Computed values

Q: What does r2SCAN on r2SCAN+rVV10 geometries give for a Cl atom (in Cl4Mo; bonded to Mo, and to Ru of the surface; one of 2 alike) of the adsorbed product of the step MoCl5 → MoCl4* + Cl* on clean Ru(0001) surface (surface coverage 0.99 nm⁻²) (remark: the product may have lower forms)?
A: The ground-state Bader charge of Cl is -0.56 e, the net Bader charge of the core-ionized chlorine atom, core-hole charge included is -0.02 e and the core-hole-induced increase in the adsorbate's Bader electron count (overestimates CT) is 0.66.